Calculated properties

crystal  space group  theory  remark  V/N [A^3/atom]
CdSbSe2I  C2/m  r2SCAN meta-GGA  -  29.7
Rb2CaZn2S4  C2/m  HSE06 hybrid DFT  -  25.5
CaYTeSe  R3m  PET-OMAD-S (machine-learned potential)  -  26.4
lithium persulfide  Fmmm  DFT (PBEsol)  -  20.4
La4AsPTe2  Pmm2  PET-OMAD-S (machine-learned potential)  -  30.3
Ti2Ni3  C2/m  PET-OMat-S (machine-learned potential)  -  12.8
CaZn3Ta4N4O8  P-42m  HSE06 hybrid DFT  -  11.5
MgSbAs  Cmc21  DFT (PBEsol)  -  24.6
RuCuAl2  Fm-3m  DFT (PBEsol)  -  13.0
HoNi2Ge2  I4/mmm  SevenNet-l3i5 (machine-learned potential)  not the ground state  16.1
Sc5SbTe4  I4/m  DFT (PBEsol)  -  24.5
LaPdSiGe  Amm2  HSE06 hybrid DFT  -  20.2
Zn4SSe3  Cm  Stillinger-Weber (force field)  -  22.1
Nb5W4Mo  P4/mmm  PET-OMAD-S (machine-learned potential)  -  16.5
Pt2B  P63/mmc  DFT (PBEsol)  -  12.5
LaMn6Sn4Ge2  P6/mmm  MACE-MPA-0 (machine-learned potential)  -  17.6